{"compound": "amorphous Si3N4 with 4.3×10¹⁴ cm⁻² NH2 and 4.3×10¹⁴ cm⁻² NH", "system": "reaction [C6H5S]* + HfCl4 → Cl* + [C6H5S]HfCl3 at a full inhibitor layer of benzenethiol (bound by PhSH + NH2* → C6H5S* + NH3; 3.4 per nm²), less one molecule per cell,, surface cell area 1.16 nm²", "method": "rev-vdW-DF2//r2SCAN+rVV10", "remark": "not checked against measurements; an unconfirmed saddle; its edge-sharing tetrahedra may be unusually reactive; one patch of a glass that a learned potential made; the slab has a lower form", "transition-state energy (relative to the separated reactants) [eV]": 0.63, "activation barrier (from the adsorbed state) [eV]": 1.77}
{"compound": "bare Cu(111)", "system": "reaction Ru(tmm)(CO)3 → Ru(tmm)(CO)2* + CO* (Ru(tmm)(CO)3 = tricarbonyl(trimethylenemethane)ruthenium) at a full inhibitor layer of hexanethiol (bound by HexSH → C6H13S* + ½ H2; 6.1 per nm²), 1.48 nm² cell", "method": "rev-vdW-DF2//r2SCAN+rVV10", "remark": "not checked against measurements; a surface atom is drawn up, over an unknown barrier; from a constrained structure, not a true saddle", "transition-state energy (relative to the separated reactants) [eV]": 8.62, "activation barrier (from the adsorbed state) [eV]": 8.85, "shift of the transition-state energy by the inhibitor (inhibited less uninhibited surface, each at its best site) [eV]": 8.69}
{"compound": "pristine Ru(0001)", "system": "reaction [C6H17N2Si]* + Ru(chd)(CO)3 → [C6H17N2Si]Ru(chd)(CO)2* + CO (Ru(chd)(CO)3 = tricarbonyl(1,3-cyclohexadiene)ruthenium) at a full inhibitor layer of bis(dimethylamino)dimethylsilane (bound by SiMe2(NMe2)2 → SiC6H17N2* + ½ H2; 1.9 per nm²), surface cell area 1.57 nm²", "method": "optB88-vdW//r2SCAN+rVV10", "remark": "not checked against measurements; a spectator ligand has slipped on or left its metal; from a constrained structure, not a true saddle; the true top may be higher", "transition-state energy (relative to the separated reactants) [eV]": 1.19, "activation barrier (from the adsorbed state) [eV]": 1.90}
{"compound": "amorphous HfO2 surface bearing 6.7 OH groups per nm²", "system": "reaction O-[C3H9Si]* + Hf(NEtMe)4 → O-Hf(NEtMe)3* + [C3H9Si]NEtMe (Hf(NEtMe)4 = tetrakis(ethylmethylamido)hafnium) at a full inhibitor layer of (dimethylamino)trimethylsilane (bound by SiMe3(NMe2) + H* → SiC3H9* + C2H7N; 2.5 per nm²), surface cell area 1.19 nm²", "method": "ωB97M-V//r2SCAN+rVV10", "remark": "not checked against measurements; one patch of a glass that a learned potential made", "transition-state energy (relative to the separated reactants) [eV]": 1.98, "activation barrier (from the adsorbed state) [eV]": 3.11, "reaction energy (from the separated reactants to the adsorbed products) [eV]": -0.22, "reaction energy (from the separated reactants to the separated products) [eV]": -0.71}
{"compound": "amorphous Al2O3 surface bearing 7.2 OH groups per nm²", "system": "reaction MoF6 → MoF5* + F* at a full inhibitor layer of (dimethylamino)trimethylsilane (bound by SiMe3(NMe2) + H* → SiC3H9* + C2H7N; 2.7 per nm²), surface cell area 1.11 nm²", "method": "rev-vdW-DF2//r2SCAN+rVV10", "remark": "not checked against measurements; one patch of a glass that a learned potential made; the slab has a lower form", "transition-state energy (relative to the separated reactants) [eV]": 2.11, "activation barrier (from the adsorbed state) [eV]": 2.46, "shift of the transition-state energy by the inhibitor (inhibited less uninhibited surface, each at its best site) [eV]": 3.55, "reaction energy (from the separated reactants to the adsorbed products) [eV]": 0.22}
{"compound": "amorphous SiO2 surface bearing 4.1 OH groups per nm²", "system": "reaction O-H* + RuO4 → O-RuO3(OH)* at a full inhibitor layer of butanoic acid (bound by nPrCOOH + OH* → C4H7O2* + H2O; 3.4 per nm²), less one molecule per cell,, surface cell area 1.45 nm²", "method": "r2SCAN+rVV10", "remark": "not checked against measurements; one patch of a glass that a learned potential made; the slab has a lower form", "transition-state energy (relative to the separated reactants) [eV]": 0.68, "activation barrier (from the adsorbed state) [eV]": 1.26, "shift of the transition-state energy by the inhibitor (inhibited less uninhibited surface, each at its best site) [eV]": 0.05, "reaction energy (from the separated reactants to the adsorbed products) [eV]": 0.63}
{"compound": "clean (100)-oriented TiN surface", "system": "reaction [C4H9S]* + Ru(EtCp)2 → EtCp* + [C4H9S]Ru(EtCp) (Ru(EtCp)2 = bis(ethylcyclopentadienyl)ruthenium) at a full inhibitor layer of butanethiol (bound by BuSH → C4H9S* + ½ H2; 5.6 per nm²), less one molecule per cell,, surface cell area 1.78 nm²", "method": "r2SCAN+rVV10", "remark": "not checked against measurements; from a constrained structure, not a true saddle; the reference layer relaxed to a lower form", "transition-state energy (relative to the separated reactants) [eV]": 4.22, "activation barrier (from the adsorbed state) [eV]": 4.84}
{"compound": "pristine W(110)", "system": "reaction [CH3S]* + MoCl5 → Cl* + [CH3S]MoCl4 at a full inhibitor layer of methanethiol (bound by MeSH → CH3S* + ½ H2; 8.1 per nm²), less one molecule per cell,, surface cell area 1.48 nm²", "method": "r2SCAN+rVV10", "remark": "not checked against measurements; from a constrained structure, not a true saddle; the products lie above the transition state; the reference layer relaxed to a lower form", "transition-state energy (relative to the separated reactants) [eV]": -1.23}
{"compound": "pristine Mo(110)", "system": "reaction Ru(tmm)(CO)3 → Ru(tmm)(CO)2* + CO* (Ru(tmm)(CO)3 = tricarbonyl(trimethylenemethane)ruthenium) at a full inhibitor layer of acetylacetone (enol) (bound by Hacac → C5H7O2* + ½ H2; 3.3 per nm²), less one molecule per cell,, surface cell area 1.54 nm²", "method": "optB88-vdW//r2SCAN+rVV10", "remark": "not checked against measurements; the top may be a constrained point on the way into the layer", "transition-state energy (relative to the separated reactants) [eV]": 0.32, "shift of the transition-state energy by the inhibitor (inhibited less uninhibited surface, each at its best site) [eV]": 4.81}